Calculated properties

Q: What does N12-SX give for W2Mo2Se5Te3 (space group P3m1)?
A: The calculated smallest direct gap is 1.212 eV.

Task: estimate the DFT-LDA result for Cu2InAlO4 (space group C2/m, no. 12) (remark: doubtful).
Answer: hole mass (harmonic mean over directions) 2.899 m_e